compound  case  theory  remark  result
bimolecular gas-phase exchange MoOCl4 + SiH2I2 → MoOCl3I + SiH2ClI  -  transition-state theory with Eckart tunneling on r2SCAN-D4//ωB97X-D3(BJ)  not checked against measurements  log10 rate constant (cm3 molecule-1 s-1, 100 °C, high-P limit) -26.5; log10 rate constant (cm3 molecule-1 s-1, 200 °C, high-P limit) -24.2; log10 rate constant (cm3 molecule-1 s-1, 300 °C, high-P limit) -22.6; log10 rate constant (cm3 molecule-1 s-1, 400 °C, high-P limit) -21.5
gas-phase reaction between SiCl4 and atomic H yielding SiCl3 and HCl by abstraction  -  transition-state theory with Eckart tunneling on CCSD(T)//ωB97X-D3(BJ)  this method's rates of abstraction were about tenfold off measurements  log10 rate constant (cm3 molecule-1 s-1, 100 °C, high-P limit) -22.2; log10 rate constant (cm3 molecule-1 s-1, 200 °C, high-P limit) -19.6; log10 rate constant (cm3 molecule-1 s-1, 300 °C, high-P limit) -17.9; log10 rate constant (cm3 molecule-1 s-1, 400 °C, high-P limit) -16.7
gas-phase H2 activation by PtCl2(CO) through oxidative addition to yield PtH2Cl2(CO)  -  transition-state theory with Eckart tunneling on PW6B95-D3(BJ)//ωB97X-D3(BJ)  the same calculation in ωB97M-V missed its lab check on rates; overstated, as the saddle lies below the reactants; may be far slower at low pressure  log10 rate constant (cm3 molecule-1 s-1, 100 °C, high-P limit) -12.6; log10 rate constant (cm3 molecule-1 s-1, 200 °C, high-P limit) -12.3; log10 rate constant (cm3 molecule-1 s-1, 300 °C, high-P limit) -12.2; log10 rate constant (cm3 molecule-1 s-1, 400 °C, high-P limit) -12.0
bimolecular gas-phase exchange BCl3 + SiH(CH3)3 → BHCl2 + SiCl(CH3)3  -  transition-state theory with Eckart tunneling on r2SCAN-D4//ωB97X-D3(BJ)  not checked against measurements  log10 rate constant (cm3 molecule-1 s-1, 100 °C, high-P limit) -22.3; log10 rate constant (cm3 molecule-1 s-1, 200 °C, high-P limit) -20.6; log10 rate constant (cm3 molecule-1 s-1, 300 °C, high-P limit) -19.5; log10 rate constant (cm3 molecule-1 s-1, 400 °C, high-P limit) -18.6
gas-phase reaction Hf(N(CH3)2)4 + cyclo[NHSiH2NHSiH2] → Hf(cyclo[NSiH2NHSiH2])(N(CH3)2)3 + HN(CH3)2  second reactant: a molecular model of a silazane ring of two Si; surface modeled: silicon nitride  transition-state theory with Eckart tunneling on PBE0-D3(BJ)//ωB97X-D3(BJ)  not checked against measurements; a structure keeps a stray imaginary mode; overstated, as the saddle lies below the reactants  log10 rate constant (cm3 molecule-1 s-1, 100 °C, high-P limit) -14.3; log10 rate constant (cm3 molecule-1 s-1, 200 °C, high-P limit) -14.5; log10 rate constant (cm3 molecule-1 s-1, 300 °C, high-P limit) -14.7; log10 rate constant (cm3 molecule-1 s-1, 400 °C, high-P limit) -14.7
gas-phase abstraction WH2Cp2 + H → WHCp2 + H2  -  transition-state theory with Eckart tunneling on r2SCAN-D4//ωB97X-D3(BJ)  not checked against measurements; in ωB97M-V at 300 °C it's limited by collisions, so only an upper bound; overstated, as the saddle lies below the reactants; strong spin-orbit coupling is left out  log10 rate constant (cm3 molecule-1 s-1, 100 °C, high-P limit) -8.7; log10 rate constant (cm3 molecule-1 s-1, 200 °C, high-P limit) -8.6; log10 rate constant (cm3 molecule-1 s-1, 300 °C, high-P limit) -8.6; log10 rate constant (cm3 molecule-1 s-1, 400 °C, high-P limit) -8.5
gas-phase protolysis IrCp(CO)2 + HCOOH → Ir(HCOO)(CO)2 + CpH  -  transition-state theory with Eckart tunneling on ωB97M-V//ωB97X-D3(BJ)  this method missed its lab check on rates; part of the path wasn't followed, so the barrier may be higher  log10 rate constant (cm3 molecule-1 s-1, 100 °C, high-P limit) -28.6; log10 rate constant (cm3 molecule-1 s-1, 200 °C, high-P limit) -25.8; log10 rate constant (cm3 molecule-1 s-1, 300 °C, high-P limit) -23.9; log10 rate constant (cm3 molecule-1 s-1, 400 °C, high-P limit) -22.6
the gas-phase reaction MoF6 + SiH3NHSiH3 → Mo(N(SiH3)2)F5 + HF  second reactant: a molecular model of an imide bridge; surface modeled: silicon nitride  transition-state theory with Eckart tunneling on r2SCAN-D4//ωB97X-D3(BJ)  not checked against measurements  log10 rate constant (cm3 molecule-1 s-1, 100 °C, high-P limit) -27.0; log10 rate constant (cm3 molecule-1 s-1, 200 °C, high-P limit) -24.6; log10 rate constant (cm3 molecule-1 s-1, 300 °C, high-P limit) -23.0; log10 rate constant (cm3 molecule-1 s-1, 400 °C, high-P limit) -21.8
the gas-phase reaction Mo(MeCp)(CO)(NO) + cyclo[NHSiH2NHSiH2] → MoH(cyclo[NSiH2NHSiH2])(MeCp)(CO)(NO)  second reactant: a molecular model of a silazane ring of two Si; surface modeled: silicon nitride  transition-state theory with Eckart tunneling on ωB97M-V//ωB97X-D3(BJ)  not checked against measurements; a structure keeps a stray imaginary mode; overstated, as the saddle lies below the reactants; the pair may be trapped as a complex  log10 rate constant (cm3 molecule-1 s-1, 100 °C, high-P limit) -13.6; log10 rate constant (cm3 molecule-1 s-1, 200 °C, high-P limit) -14.0; log10 rate constant (cm3 molecule-1 s-1, 300 °C, high-P limit) -14.2; log10 rate constant (cm3 molecule-1 s-1, 400 °C, high-P limit) -14.3
bimolecular gas-phase exchange NbF5 + Al(CH3)3 → Nb(CH3)F4 + Al(CH3)2F  -  transition-state theory with Eckart tunneling on ωB97M-V//ωB97X-D3(BJ)  not checked against measurements; in ωB97M-V at 300 °C it's limited by collisions, so only an upper bound; overstated, as the saddle lies below the reactants  log10 rate constant (cm3 molecule-1 s-1, 100 °C, high-P limit) -9.5; log10 rate constant (cm3 molecule-1 s-1, 200 °C, high-P limit) -9.5; log10 rate constant (cm3 molecule-1 s-1, 300 °C, high-P limit) -9.4; log10 rate constant (cm3 molecule-1 s-1, 400 °C, high-P limit) -9.5
abstraction reaction Zn(CH3)2 + OH → Zn(CH2)(CH3) + H2O in the gas phase  -  transition-state theory with Eckart tunneling on PBE0-D3(BJ)//ωB97X-D3(BJ)  overstated, as the saddle lies below the reactants  log10 rate constant (cm3 molecule-1 s-1, 100 °C, high-P limit) -9.4; log10 rate constant (cm3 molecule-1 s-1, 200 °C, high-P limit) -9.7; log10 rate constant (cm3 molecule-1 s-1, 300 °C, high-P limit) -10.0; log10 rate constant (cm3 molecule-1 s-1, 400 °C, high-P limit) -10.1
gas-phase ligand exchange WH2Cp2 + AlCl3 → WHCp2Cl + AlHCl2  -  transition-state theory with Eckart tunneling on ωB97M-V//ωB97X-D3(BJ)  not checked against measurements; the pair may be trapped as a complex  log10 rate constant (cm3 molecule-1 s-1, 100 °C, high-P limit) -20.7; log10 rate constant (cm3 molecule-1 s-1, 200 °C, high-P limit) -19.5; log10 rate constant (cm3 molecule-1 s-1, 300 °C, high-P limit) -18.8; log10 rate constant (cm3 molecule-1 s-1, 400 °C, high-P limit) -18.3
gas-phase reaction CoCp(CO) + Si(CH3)(OSiH3)3 → Co(Si(OSiH3)3)(CH3)Cp(CO)  second reactant: a molecular model of a methyl; surface modeled: a low-k organosilicate  transition-state theory with Eckart tunneling on ωB97M-V//ωB97X-D3(BJ)  not checked against measurements; another of the model's groups binds in the highest saddle, which may lie too low; needs a change of spin, so may be far slower; a path in another spin may be far faster  log10 k (k in cm³ molecule⁻¹ s⁻¹, 100 °C, singlet path, high-pressure limit) -26.9; log10 k (k in cm³ molecule⁻¹ s⁻¹, 200 °C, singlet path, high-pressure limit) -25.0; log10 k (k in cm³ molecule⁻¹ s⁻¹, 300 °C, singlet path, high-pressure limit) -23.7; log10 k (k in cm³ molecule⁻¹ s⁻¹, 400 °C, singlet path, high-pressure limit) -22.8
gas-phase reaction RuF5 + N2H4 → Ru(NH2NH)F4 + HF  -  transition-state theory with Eckart tunneling on PBE0-D3(BJ)//ωB97X-D3(BJ)  the same calculation in ωB97M-V missed its lab check on rates; in ωB97M-V at 300 °C it's limited by collisions, so only an upper bound; needs a change of spin, so may be far slower; overstated, as the saddle lies below the reactants  log10 k at 100 °C (quartet path, high-pressure limit, k in cm³ molecule⁻¹ s⁻¹) -9.4; log10 k at 200 °C (quartet path, high-pressure limit, k in cm³ molecule⁻¹ s⁻¹) -9.3; log10 k at 300 °C (quartet path, high-pressure limit, k in cm³ molecule⁻¹ s⁻¹) -9.3; log10 k at 400 °C (quartet path, high-pressure limit, k in cm³ molecule⁻¹ s⁻¹) -9.2
WCl5 + (CH3)3CNH2 → W((CH3)3CNH)Cl4 + HCl (protonolysis, gas phase)  -  transition-state theory with Eckart tunneling on ωB97M-V//ωB97X-D3(BJ)  this method missed its lab check on rates; strong spin-orbit coupling is left out  log10 rate constant (cm3 molecule-1 s-1, 100 °C, high-P limit) -17.2; log10 rate constant (cm3 molecule-1 s-1, 200 °C, high-P limit) -16.8; log10 rate constant (cm3 molecule-1 s-1, 300 °C, high-P limit) -16.4; log10 rate constant (cm3 molecule-1 s-1, 400 °C, high-P limit) -16.2
gas-phase H2 activation by Rh(CH2CHCH2)(CO)2 through oxidative addition to yield RhH2(CH2CHCH2)(CO)2  -  transition-state theory with Eckart tunneling on CCSD(T)//ωB97X-D3(BJ)  the same calculation in ωB97M-V missed its lab check on rates; may be far slower at low pressure; its basis overbinds saddles with such heavy atoms, so the barrier is probably too low  log10 rate constant (cm3 molecule-1 s-1, 100 °C, high-P limit) -18.3; log10 rate constant (cm3 molecule-1 s-1, 200 °C, high-P limit) -17.0; log10 rate constant (cm3 molecule-1 s-1, 300 °C, high-P limit) -16.1; log10 rate constant (cm3 molecule-1 s-1, 400 °C, high-P limit) -15.5
gas-phase reaction WCl5 + cyclo[CH2SiH2CH2SiH2] → W(CH2SiH2CH2SiH2Cl)Cl4  second reactant: a molecular model of a carbosilane ring of two Si; surface modeled: a low-k organosilicate  transition-state theory with Eckart tunneling on PBE0-D3(BJ)//ωB97X-D3(BJ) (ωB97X-V for some structures)  not checked against measurements; strong spin-orbit coupling is left out  log10 rate constant (cm3 molecule-1 s-1, 100 °C, high-P limit) -24.6; log10 rate constant (cm3 molecule-1 s-1, 200 °C, high-P limit) -22.6; log10 rate constant (cm3 molecule-1 s-1, 300 °C, high-P limit) -21.2; log10 rate constant (cm3 molecule-1 s-1, 400 °C, high-P limit) -20.2
the gas-phase reaction Ru(EtCp)(dmpd) + Si(OH)4 → Ru(OSi(OH)3)(dmpd) + EtCpH  second reactant: a molecular model of a silanol, in a model with no Si-H; surface modeled: silica; EtCpH: 1-ethylcyclopentadiene, dmpd: 2,4-dimethylpentadienyl  transition-state theory with Eckart tunneling on ωB97M-V//ωB97X-D3(BJ)  not checked against measurements; part of the path wasn't followed, so the barrier may be higher  log10 rate constant (cm3 molecule-1 s-1, 100 °C, high-P limit) -37.5; log10 rate constant (cm3 molecule-1 s-1, 200 °C, high-P limit) -33.0; log10 rate constant (cm3 molecule-1 s-1, 300 °C, high-P limit) -30.0; log10 rate constant (cm3 molecule-1 s-1, 400 °C, high-P limit) -27.9
gas-phase reaction MoO2Br2 + Si(NH2)(OSiH3)3 → MoO(NHSi(OSiH3)3)(OH)Br2  second reactant: a molecular model of an amino group on oxide; surface modeled: silicon oxynitride  transition-state theory with Eckart tunneling on r2SCAN-D4//ωB97X-D3(BJ)  not checked against measurements; another of the model's groups binds in the highest saddle, which may lie too low  log10 rate constant (cm3 molecule-1 s-1, 100 °C, high-P limit) -28.4; log10 rate constant (cm3 molecule-1 s-1, 200 °C, high-P limit) -26.2; log10 rate constant (cm3 molecule-1 s-1, 300 °C, high-P limit) -24.8; log10 rate constant (cm3 molecule-1 s-1, 400 °C, high-P limit) -23.7
gas-phase abstraction Ru(Me-amd)2(CO)2 + H → Ru(CH3NC(CH3)NCH2)(Me-amd)(CO)2 + H2  Me-amd: N,N'-dimethylacetamidinate  transition-state theory with Eckart tunneling on PBE0-D3(BJ)//ωB97X-D3(BJ)  not checked against measurements  log10 rate constant (cm3 molecule-1 s-1, 100 °C, high-P limit) -10.6; log10 rate constant (cm3 molecule-1 s-1, 200 °C, high-P limit) -10.7; log10 rate constant (cm3 molecule-1 s-1, 300 °C, high-P limit) -10.7; log10 rate constant (cm3 molecule-1 s-1, 400 °C, high-P limit) -10.7
vapor-phase Si2H6 addition to MoO2I2 producing MoO(SiH3O)(SiH3)I2  -  transition-state theory with Eckart tunneling on PW6B95-D3(BJ)//ωB97X-D3(BJ)  not checked against measurements; may be far slower at low pressure  log10 rate constant (cm3 molecule-1 s-1, 100 °C, high-P limit) -31.1; log10 rate constant (cm3 molecule-1 s-1, 200 °C, high-P limit) -27.7; log10 rate constant (cm3 molecule-1 s-1, 300 °C, high-P limit) -25.5; log10 rate constant (cm3 molecule-1 s-1, 400 °C, high-P limit) -23.9
gas-phase reaction Al(CH3)3 + B(OH)(OSiH3)2 → Al(OB(OSiH3)2)(CH3)2 + CH4  second reactant: a molecular model of boron's hydroxyl; surface modeled: silica  transition-state theory with Eckart tunneling on PBE0-D3(BJ)//ωB97X-D3(BJ)  not checked against measurements; overstated, as the saddle lies below the reactants  log10 rate constant (cm3 molecule-1 s-1, 100 °C, high-P limit) -12.6; log10 rate constant (cm3 molecule-1 s-1, 200 °C, high-P limit) -13.1; log10 rate constant (cm3 molecule-1 s-1, 300 °C, high-P limit) -13.5; log10 rate constant (cm3 molecule-1 s-1, 400 °C, high-P limit) -13.7
the gas-phase protolysis Ru(EtCp)(dmpd) + N2H4 → Ru(NH2NH)(dmpd) + EtCpH  EtCpH: 1-ethylcyclopentadiene, dmpd: 2,4-dimethylpentadienyl  transition-state theory with Eckart tunneling on PW6B95-D3(BJ)//ωB97X-D3(BJ)  the same calculation in ωB97M-V missed its lab check on rates; part of the path wasn't followed, so the barrier may be higher  log10 rate constant (cm3 molecule-1 s-1, 100 °C, high-P limit) -38.1; log10 rate constant (cm3 molecule-1 s-1, 200 °C, high-P limit) -33.3; log10 rate constant (cm3 molecule-1 s-1, 300 °C, high-P limit) -30.1; log10 rate constant (cm3 molecule-1 s-1, 400 °C, high-P limit) -27.9
the gas-phase abstraction BBr3 + SiH3 → BBr2 + SiH3Br  -  transition-state theory with Eckart tunneling on PW6B95-D3(BJ)//ωB97X-D3(BJ)  -  log10 rate constant (cm3 molecule-1 s-1, 100 °C, high-P limit) -16.4; log10 rate constant (cm3 molecule-1 s-1, 200 °C, high-P limit) -15.8; log10 rate constant (cm3 molecule-1 s-1, 300 °C, high-P limit) -15.4; log10 rate constant (cm3 molecule-1 s-1, 400 °C, high-P limit) -15.1